Simulation summary

1. interstitial H near the interface of SiO2 on the polar faces of 4H-SiC (model 3), 2.3 Å into the 4H-SiC from interface 2, the C face, (000-1), of 4H-SiC against SiO2, bonded to 1 C at charge +1, bonded to 3 Si at charge -1: HSE06 (remark: one site in one model; a metastable level; this method missed its lab check) defect level (+1/0) above E<sub>V</sub> of 4H-SiC 2.74 eV, E<sub>CBM</sub> − ε(+1/0) in 4H-SiC 0.39 eV, (+1/0) charge transition level above the VBM of amorphous SiO<sub>2</sub> 5.41 eV, trap depth below the conduction band of amorphous SiO<sub>2</sub>, +1/0 transition 2.06 eV